DFT results

PET-OMat-S (machine-learned potential) run on WRhPtPd [P4mm] finished: G_Hill = 94.66 GPa, VRH-averaged elastic modulus E = 248.3 GPa, second-order elastic constant C11 = 400.9 GPa, second-order elastic constant C12 = 116.0 GPa, second-order elastic constant C13 = 155.4 GPa, second-order elastic constant C33 = 322.7 GPa
SevenNet-l3i5 (machine-learned potential) run on ZrNbSi [P-62m] finished: G_Hill = 43.13 GPa, VRH-averaged elastic modulus E = 117.9 GPa, second-order elastic constant C11 = 216.0 GPa, second-order elastic constant C12 = 131.5 GPa, second-order elastic constant C13 = 119.9 GPa, second-order elastic constant C33 = 171.1 GPa